LDA predicts that Sb-doped m-Hf0.5Zr0.5O2 (P21/c), 6.25 cat% Sb, with 1.56% compensating O vacancies (stress-free, Hf15Zr15Sb2O63 SQS supercell, one configuration) has an orientationally averaged static dielectric constant, clamped cell of 19.6, a smallest principal component of the clamped static dielectric tensor of 16.6, an intermediate principal value of the clamped static dielectric tensor of 20.5 and a largest principal static relative permittivity ε^S of 21.9. r2SCAN predicts that tetragonal P42/nmc HfO2 co-doped with La on 3.12% of cation sites and F on 1.56% of anion sites (stress-free, Hf31LaO63F SQS supercell, one configuration) (remark: the same calculation in r2SCAN+rVV10 missed its lab check; the tetragonal cell is distorted, and is tetragonal only on average) has an orientationally averaged static dielectric constant, clamped cell of 44.2, a smallest principal component of the clamped static dielectric tensor of 18.3, an intermediate principal value of the clamped static dielectric tensor of 53.0 and a largest principal static relative permittivity ε^S of 61.4. r2SCAN+rVV10 gives (La,Si):ZrO2, tetragonal P42/nmc, 6.25% La plus 3.12% Si cation-site substitution with compensating vacancies on 1.56% of O sites (stress-free, Zr29La2SiO63 SQS supercell, one configuration) (remark: this method missed its lab check) an orientationally averaged static dielectric constant, clamped cell of 35.7, a smallest principal component of the clamped static dielectric tensor of 21.8, an intermediate principal value of the clamped static dielectric tensor of 41.8 and a largest principal static relative permittivity ε^S of 43.4. r2SCAN+rVV10 predicts that La-Nb co-doped m-ZrO2 (P21/c), 6.25 cat% La and 6.25 cat% Nb (coherent with the (001) plane of the polar phase at 0% biaxial strain, in its own most stable orientation, one SQS supercell (Zr28La2Nb2O64)) (remark: not checked against measurements) has an orientationally averaged static dielectric constant, clamped cell of 21.7, an ε⊥ at constant strain (long axis ∥ film normal, twofold axis in the film plane) of 17.7, a mean optical dielectric constant of 5.00, a smallest principal component of the clamped static dielectric tensor of 17.3, an intermediate principal value of the clamped static dielectric tensor of 23.5 and a largest principal static relative permittivity ε^S of 24.3. r2SCAN+rVV10 predicts that Sr-doped m-ZrO2 (P21/c), 9.38 cat% Sr, with 4.69% compensating O vacancies (stress-free, Zr29Sr3O61 SQS supercell, one configuration) has an orientationally averaged static dielectric constant, clamped cell of 19.8, a smallest principal component of the clamped static dielectric tensor of 17.1, an intermediate principal value of the clamped static dielectric tensor of 20.4 and a largest principal static relative permittivity ε^S of 21.8. HSE06 predicts that polar o-HfO2 with 6.25% of the cations replaced by Gd and 1.56% of the O sites left vacant as compensation (stress-free, Hf30Gd2O63 SQS supercell, one configuration) has an orientationally averaged static dielectric constant, clamped cell of 21.2, a static dielectric constant along the long a axis at fixed strain of 18.6, a static dielectric constant along b at fixed strain of 22.4 and a static dielectric constant along the polar c axis at fixed strain of 22.5. HSE06 gives polar orthorhombic (Pca21) ZrO2 with Y on 6.25% of the cation sites, Ga on 6.25% of the cation sites and compensating vacancies on 3.12% of the O sites (stress-free, one quasi-random Zr28Y2Ga2O62 cell) (remark: the polar phase is strongly distorted; linear only in small fields) an orientationally averaged static dielectric constant, clamped cell of 29.6, a static dielectric constant along the long a axis at fixed strain of 20.5, a static dielectric constant along b at fixed strain of 26.9 and a static dielectric constant along the polar c axis at fixed strain of 41.4. LDA gives monoclinic (P21/c) ZrO2 with Lu on 18.8% of the cation sites and compensating vacancies on 4.69% of the O sites (stress-free, one quasi-random Zr26Lu6O61 cell) (remark: the monoclinic phase is strongly distorted) an orientationally averaged static dielectric constant, clamped cell of 19.1, a smallest principal component of the clamped static dielectric tensor of 17.3, an intermediate principal value of the clamped static dielectric tensor of 19.3 and a largest principal static relative permittivity ε^S of 20.7. LDA predicts that HfO2 (polar orthorhombic, No. 29) doped with Sc on 3.12% of cation sites and F on 1.56% of anion sites (stress-free, Hf31ScO63F SQS supercell, one configuration) has an orientationally averaged static dielectric constant, clamped cell of 20.8, a static dielectric constant along the long a axis at fixed strain of 18.8, a static dielectric constant along b at fixed strain of 22.9 and a static dielectric constant along the polar c axis at fixed strain of 20.9. LDA predicts that perovskite SrTiO3:Zr (5 Zr_Ti per 8 f.u.) (one stress-free quasi-random supercell, space group: P1, pseudocubic axes: a ≤ b ≤ c, single domain, temperature: 0 K, strain: fixed) (remark: the same calculation in r2SCAN+rVV10 missed its lab check; the cell is polar, so this may be a frozen ferroelectric's response; omits the quantum motion that keeps real SrTiO3 non-polar) has an average static permittivity ⟨εs⟩ of 53.2, a static dielectric constant along a of 48.4, a zero-frequency dielectric constant for E ∥ b of 50.8 and an εc(0) of 60.4. PBEsol gives an anatase-phase TiO2/SnO2 superlattice with (001) interfaces (2 and 2 cation planes in turn, stress-free, space group Pmma, the ideal anatase cell's axes a ≤ b, single domain at 0 K and fixed strain) (remark: the same calculation in r2SCAN+rVV10 missed its lab check) an average static permittivity ⟨εs⟩ of 64.6, an ε⊥(ω = 0) normal to the layers of 13.9, a static dielectric constant along a of 74.6, a zero-frequency dielectric constant for E ∥ b of 105 and an εc(0) of 13.9. LDA predicts that P42/nmc HfO2 containing 6.25 cation% W and compensating cation vacancies on 3.12% of the cation sites (stress-free, Hf29W2O64 SQS supercell, one configuration) (remark: the same calculation in r2SCAN+rVV10 missed its lab check; the tetragonal cell is distorted, and is tetragonal only on average; the cell is held, and may deform if free) has an orientationally averaged static dielectric constant, clamped cell of 31.9, a smallest principal component of the clamped static dielectric tensor of 21.4, an intermediate principal value of the clamped static dielectric tensor of 30.1 and a largest principal static relative permittivity ε^S of 44.1. HSE06 predicts that monoclinic (P21/c) ZrO2 with Cd on 3.12% of the cation sites and compensating vacancies on 1.56% of the O sites (stress-free, one quasi-random Zr31CdO63 cell) has an orientationally averaged static dielectric constant, clamped cell of 19.2, a smallest principal component of the clamped static dielectric tensor of 16.3, an intermediate principal value of the clamped static dielectric tensor of 20.0 and a largest principal static relative permittivity ε^S of 21.2. r2SCAN+rVV10 gives polar o-HfO2 with 3.12% of the cations replaced by Mn and 1.56% of the O sites left vacant as compensation (stress-free, Hf31MnO63 SQS supercell, one configuration) an orientationally averaged static dielectric constant, clamped cell of 20.8, a static dielectric constant along the long a axis at fixed strain of 18.6, a static dielectric constant along b at fixed strain of 22.1 and a static dielectric constant along the polar c axis at fixed strain of 21.7. r2SCAN predicts that La-doped m-ZrO2 (P21/c), 6.25 cat% La, with 1.56% compensating O vacancies (coherent with the (111) plane of the polar phase at +2% biaxial strain, in its own most stable orientation, one SQS supercell (Zr30La2O63)) (remark: not checked against measurements) has an orientationally averaged static dielectric constant, clamped cell of 22.5, a static κ normal to the film at fixed strain, with the long axis about 55° and the 2-fold axis about 55° off the film normal and the normal in the obtuse angle of 23.0, a mean optical dielectric constant of 4.96, a smallest principal component of the clamped static dielectric tensor of 19.2, an intermediate principal value of the clamped static dielectric tensor of 23.5 and a largest principal static relative permittivity ε^S of 24.9. r2SCAN+rVV10 predicts that tetragonal (P42/nmc) Hf0.5Zr0.5O2 with Al on 12.5% of the cation sites and compensating vacancies on 3.12% of the O sites (clamped to the polar phase's (111) plane at -2% biaxial strain, in its own lowest orientation, one quasi-random Hf14Zr14Al4O62 cell) (remark: this method missed its lab check; the tetragonal cell is distorted, and is tetragonal only on average) has an orientationally averaged static dielectric constant, clamped cell of 24.3, a static ε^S33 in the film frame, fourfold axis at ~55° to the film normal of 24.2, a smallest principal component of the clamped static dielectric tensor of 20.2, an intermediate principal value of the clamped static dielectric tensor of 24.3 and a largest principal static relative permittivity ε^S of 28.4. r2SCAN+rVV10 with PBEsol's Born charges and ε∞ gives rutile TiO2 ((110) film strained 25% of the way to the lattice of IrO2, space group P42/mnm, the ideal rutile cell's axes a ≤ b, single domain at 0 K and fixed strain) (remark: this method missed its lab check; functionals disagree on whether it's polar; its symmetry isn't settled; one mode may be slightly unstable; undoped rutile TiO2 comes out much too soft) an average static permittivity ⟨εs⟩ of 4270, a static dielectric constant εs normal to the film plane of 474, a static dielectric constant along a of 467, a zero-frequency dielectric constant for E ∥ b of 467 and an εc(0) of 11880. PBEsol gives (V, N) co-doped rutile TiO2 with 1 V replacing Ti and 1 N replacing O in 8 formula units (clamped single-domain crystal at 0 K, lowest-energy atomic arrangement found, optimized at zero stress, space group Cm, referred to ideal rutile axes a ≤ b) (remark: the same calculation in r2SCAN+rVV10 missed its lab check; the cell is polar, so this may be a frozen ferroelectric's response; undoped rutile TiO2 comes out much too soft) an average static permittivity ⟨εs⟩ of 164, a static dielectric constant along a of 120, a zero-frequency dielectric constant for E ∥ b of 120 and an εc(0) of 252. r2SCAN gives polar o-ZrO2 with 3.12% of the cations replaced by Ba and 1.56% of the O sites left vacant as compensation ((111)-oriented film at +2% biaxial strain, single Zr31BaO63 special quasirandom structure) (remark: not checked against measurements) an orientationally averaged static dielectric constant, clamped cell of 29.1, a through-thickness static dielectric constant at fixed strain of 27.6, a mean optical dielectric constant of 4.98, a static dielectric constant along the long a axis at fixed strain of 23.5, a static dielectric constant along b at fixed strain of 31.0 and a static dielectric constant along the polar c axis at fixed strain of 32.8. HSE06 gives polar orthorhombic (Pca21) ZrO2 with Bi on 6.25% of the cation sites and compensating vacancies on 1.56% of the O sites (stress-free, one quasi-random Zr30Bi2O63 cell) an orientationally averaged static dielectric constant, clamped cell of 26.0, a static dielectric constant along the long a axis at fixed strain of 22.2, a static dielectric constant along b at fixed strain of 27.2 and a static dielectric constant along the polar c axis at fixed strain of 28.5. LDA gives polar orthorhombic (Pca21) HfO2 with Si on 3.12% of the cation sites and uncompensated vacancies on 3.12% of the O sites (stress-free, one quasi-random Hf31SiO62 cell) (remark: not checked against measurements) an orientationally averaged static dielectric constant, clamped cell of 21.7, a mean optical dielectric constant of 5.65, a static dielectric constant along the long a axis at fixed strain of 19.5, a static dielectric constant along b at fixed strain of 23.7 and a static dielectric constant along the polar c axis at fixed strain of 21.8. PBEsol gives anatase TiO2 ((001) film clamped to the lattice of SrRuO3, space group P41212, the ideal anatase cell's axes a ≤ b, single domain at 0 K and fixed strain) (remark: the same calculation in r2SCAN+rVV10 missed its lab check) an average static permittivity ⟨εs⟩ of 73.6, a static dielectric constant εs normal to the film plane of 68.5, a static dielectric constant along a of 76.1, a zero-frequency dielectric constant for E ∥ b of 76.1 and an εc(0) of 68.5. r2SCAN+rVV10 gives La-doped m-Hf0.5Zr0.5O2 (P21/c), 6.25 cat% La, with 1.56% compensating O vacancies (stress-free, Hf15Zr15La2O63 SQS supercell, one configuration) an orientationally averaged static dielectric constant, clamped cell of 19.3, a smallest principal component of the clamped static dielectric tensor of 16.0, an intermediate principal value of the clamped static dielectric tensor of 20.3 and a largest principal static relative permittivity ε^S of 21.5. LDA gives Sc-doped m-Hf0.5Zr0.5O2 (P21/c), 6.25 cat% Sc, with 1.56% compensating O vacancies (coherent with the (001) plane of the polar phase at -3% biaxial strain, in its own most stable orientation, one SQS supercell (Hf15Zr15Sc2O63)) (remark: not checked against measurements) an orientationally averaged static dielectric constant, clamped cell of 17.2, an ε⊥ at constant strain (long axis ∥ film normal, twofold axis in the film plane) of 15.0, a mean optical dielectric constant of 5.15, a smallest principal component of the clamped static dielectric tensor of 14.8, an intermediate principal value of the clamped static dielectric tensor of 17.9 and a largest principal static relative permittivity ε^S of 18.9. r2SCAN+rVV10 gives Mg-doped m-Hf0.5Zr0.5O2 (P21/c), 3.12 cat% Mg, with 1.56% compensating O vacancies (coherent with the (001) plane of the polar phase at -3% biaxial strain, in its own most stable orientation, one SQS supercell (Zr16Hf15MgO63)) (remark: not checked against measurements) an orientationally averaged static dielectric constant, clamped cell of 17.1, an ε⊥ at constant strain (long axis ∥ film normal, twofold axis in the film plane) of 15.0, a mean optical dielectric constant of 4.71, a smallest principal component of the clamped static dielectric tensor of 14.6, an intermediate principal value of the clamped static dielectric tensor of 17.8 and a largest principal static relative permittivity ε^S of 18.9. r2SCAN+rVV10 predicts that P42/nmc-phase Hf0.5Zr0.5O2 whose cation sites are 6.25% Mg and whose O sites are 3.12% vacant, the vacancies compensating the dopant (coherent with the (001) plane of the polar phase at 0% biaxial strain, in its own most stable orientation, one SQS supercell (Hf15Zr15Mg2O62)) (remark: this method missed its lab check; the tetragonal cell is distorted, and is tetragonal only on average) has an orientationally averaged static dielectric constant, clamped cell of 33.5, a static ε^S33 in the film frame, with the fourfold axis in the film plane of 40.3, a smallest principal component of the clamped static dielectric tensor of 20.0, an intermediate principal value of the clamped static dielectric tensor of 38.7 and a largest principal static relative permittivity ε^S of 41.8. PBEsol predicts that polar orthorhombic (Pca21) Hf0.5Zr0.5O2 with Y on 3.12% of the cation sites, Gd on 3.12% of the cation sites and compensating vacancies on 1.56% of the O sites (stress-free, one quasi-random Hf15Zr15YGdO63 cell) has an orientationally averaged static dielectric constant, clamped cell of 24.3, a static dielectric constant along the long a axis at fixed strain of 21.2, a static dielectric constant along b at fixed strain of 26.0 and a static dielectric constant along the polar c axis at fixed strain of 25.7. r2SCAN+rVV10 gives monoclinic (P21/c) Hf0.5Zr0.5O2 with Ca on 3.12% of the cation sites and compensating vacancies on 1.56% of the O sites (clamped to the polar phase's (111) plane at -1% biaxial strain, in its own lowest orientation, one quasi-random Zr16Hf15CaO63 cell) (remark: not checked against measurements; the monoclinic phase is strongly distorted) an orientationally averaged static dielectric constant, clamped cell of 24.5, a static permittivity normal to the film at fixed strain, with its long axis at about 55° to the film's normal, its twofold axis at about 55° to the film's normal and the normal within its acute angle of 22.4, a mean optical dielectric constant of 4.67, a smallest principal component of the clamped static dielectric tensor of 16.5, an intermediate principal value of the clamped static dielectric tensor of 22.7 and a largest principal static relative permittivity ε^S of 34.3. HSE06 predicts that P42/nmc-phase Hf0.5Zr0.5O2 whose cation sites are 12.5% Er and whose O sites are 3.12% vacant, the vacancies compensating the dopant (stress-free, Hf14Zr14Er4O62 SQS supercell, one configuration) (remark: the same calculation in r2SCAN+rVV10 missed its lab check; the tetragonal cell is distorted, and is tetragonal only on average) has an orientationally averaged static dielectric constant, clamped cell of 31.6, a smallest principal component of the clamped static dielectric tensor of 24.7, an intermediate principal value of the clamped static dielectric tensor of 34.1 and a largest principal static relative permittivity ε^S of 36.1. r2SCAN predicts that P42/nmc-phase ZrO2 whose cation sites are 6.25% In and whose O sites are 1.56% vacant, the vacancies compensating the dopant (stress-free, Zr30In2O63 SQS supercell, one configuration) (remark: the same calculation in r2SCAN+rVV10 missed its lab check) has an orientationally averaged static dielectric constant, clamped cell of 54.1, a smallest principal component of the clamped static dielectric tensor of 19.1, an intermediate principal value of the clamped static dielectric tensor of 68.1 and a largest principal static relative permittivity ε^S of 75.1. r2SCAN+rVV10 predicts that monoclinic (P21/c) HfO2 with In on 6.25% of the cation sites and compensating vacancies on 1.56% of the O sites (clamped to the polar phase's (111) plane at 0% biaxial strain, in its own lowest orientation, one quasi-random Hf30In2O63 cell) (remark: not checked against measurements; the monoclinic phase is strongly distorted) has an orientationally averaged static dielectric constant, clamped cell of 24.9, a static permittivity normal to the film at fixed strain, with its long axis at about 55° to the film's normal, its twofold axis at about 55° to the film's normal and the normal within its acute angle of 20.6, a mean optical dielectric constant of 4.53, a smallest principal component of the clamped static dielectric tensor of 15.2, an intermediate principal value of the clamped static dielectric tensor of 22.0 and a largest principal static relative permittivity ε^S of 37.4. PBEsol predicts that polar o-Hf0.75Zr0.25O2 with 6.25% of the cations replaced by Ga and 1.56% of the O sites left vacant as compensation (stress-free, Hf23Zr7Ga2O63 SQS supercell, one configuration) has an orientationally averaged static dielectric constant, clamped cell of 24.4, a static dielectric constant along the long a axis at fixed strain of 20.8, a static dielectric constant along b at fixed strain of 25.6 and a static dielectric constant along the polar c axis at fixed strain of 26.8.